Calculated properties

At the DFT (r2SCAN) level, cristobalite-type boron arsenate shows a net magnetic moment μ of 0.0 μB/atom. According to DFT (r2SCAN), MoAlB MAB phase has a net magnetic moment μ of 0.0 μB/atom. According to r2SCAN+rVV10, alpha-lithium boron nitride has a net magnetic moment μ of 0.0 μB/atom. According to DFT (r2SCAN), CaB2O4 (space group I-4) has a net magnetic moment μ of 0.0 μB/atom. At the DFT (r2SCAN) level, MgGa3 (space group Pm-3m) shows a net magnetic moment μ of 0.0 μB/atom. At the r2SCAN+rVV10 level, SnP2S7 (space group C2) shows a net magnetic moment μ of 0.0 μB/atom. At the DFT-PBEsol level, LiCaMgGa (space group F-43m) shows a net magnetic moment μ of 0.0 μB/atom. According to r2SCAN+rVV10, BiXeI3 (space group R3m) has a net magnetic moment μ of 0.0 μB/atom. At the optB86b-vdW level, ThH2Br2 (space group P-3m1) shows a net magnetic moment μ of 0.0 μB/atom. According to DFT (r2SCAN), RbScMo2O8 (space group P-3m1) has a net magnetic moment μ of 0.0 μB/atom. According to DFT (r2SCAN), La3Cd2C (space group P4_132) has a net magnetic moment μ of 0.0 μB/atom. At the r2SCAN+rVV10 level, Ag3SbSe3 (space group R3c) shows a net magnetic moment μ of 0.0 μB/atom. According to r2SCAN+D4, YAu2Cl7 (space group P1) has a net magnetic moment μ of 0.0 μB/atom. At the DFT-PBEsol level, NbPtGe (space group Pnma) shows a net magnetic moment μ of 0.0 μB/atom. According to DFT (r2SCAN), LiMgPt (space group P-6m2) has a net magnetic moment μ of 0.0 μB/atom. At the r2SCAN+rVV10 level, LiAgBe4 (space group F-43m) shows a net magnetic moment μ of 0.0 μB/atom.